CdTe (F-43m) with Cl on 3.12% of the Te sites (4.5×10²⁰ cm⁻³), periodic array of neutral dopants, at the undoped r2SCAN+rVV10 lattice, no spin-orbit coupling by HSE06 on r2SCAN geometries (remark: this method missed its lab check; the sampled k-points may miss some valleys) => conduction-electron optical mass m_opt 0.357 m_e, ω_p (unscreened) 1.32 eV
heavily germanium-doped ZnO (P63mc, 2.78% of the zinc replaced, 1.2×10²¹ dopant atoms/cm³), non-SOC calculation, ordered array of charge-neutral dopants, undoped r2SCAN cell parameters, dopant point group 3m by TASK on r2SCAN geometries (remark: the same calculation in HSE06 missed its lab check; another form is close in energy, and other methods may prefer it) => conduction-electron optical mass m_opt 0.548 m_e, ω_p (unscreened) 2.43 eV